Calculated properties

crystal  space group  system  method  result  lab value
cubic Li2WO4 (lithium tungsten oxide)  Fd-3m, no. 227  -2.4% equibiaxial strain in (001)  DFT (PBEsol)  ε(0) 10.7  unstrained Li2WO4 (R-3): static permittivity = 5.5 (ceramic, microwave frequency, sintered at 640 C)
BaAl2B2O7  R32  -3% biaxial strain in the (0001) plane  DFT (PBEsol)  electron effective mass 0.55 mₑ  -
trigonal SnPdAuIn  P3m1, no. 156  -  DFT (r2SCAN)  electronic density of states near the Fermi level (within about 0.2 eV) 0.479 states/eV per atom; Fermi velocity averaged over the Fermi surface 8.268 10⁵ m/s  -
ordered W0.5Mo0.5Te2  -  2D sheet  PBE0@PBE  electron affinity (EA) 3.01 eV  -